Task: estimate the AM05 result for a scandium-for-titanium substitution in Hf2TiSiO8 [I-4m2, No. 119] (1-in-4 replacement) (remark: doubtful: it includes the strain energy of another functional's geometry).
Answer: substitution energy 2.55 eV

Task: estimate the rVV10 result for Tl substituting for Hg in HgO [P3221] (1 in 12).
Answer: substitution energy -0.41 eV

Task: estimate the vdW-DF2 result for Ta substituting for Ag in AgNCO [P21/m] (1 in 8) (remark: doubtful: it includes the strain energy of another functional's geometry).
Answer: substitution energy 1.50 eV

Task: estimate the optB88-vdW result for a titanium-for-manganese substitution (6-fold site) in Mn5NiS8 [I-4m2, No. 119] (1-in-10 replacement) (remark: doubtful: it includes the strain energy of another functional's geometry).
Answer: substitution energy -2.02 eV

Q: What does TM give for an iron-for-germanium substitution in Sr3Ga3Ge2TaO14 [P321, No. 150] (1-in-4 replacement) (remark: doubtful: it includes the strain energy of another functional's geometry)?
A: The substitution energy is 2.84 eV.

Task: estimate the AM05 result for a cadmium-for-tin substitution in Ag6SnSb [P4/mmm, No. 123] (1-in-4 replacement) (remark: doubtful: it includes the strain energy of another functional's geometry).
Answer: substitution energy 0.05 eV

Task: estimate the r²SCAN+D3(BJ) result for a phosphorus-for-sulfur substitution (site 4 of 4) in TaW3S8 [Imm2, No. 44] (1-in-16 replacement).
Answer: substitution energy 2.11 eV

Q: What does mBEEF give for a rhodium-for-indium substitution in indium germanate (In2Ge2O7) [Fd-3m, No. 227] (1-in-8 replacement) (remark: doubtful: it includes the strain energy of another functional's geometry)?
A: The substitution energy is 3.62 eV.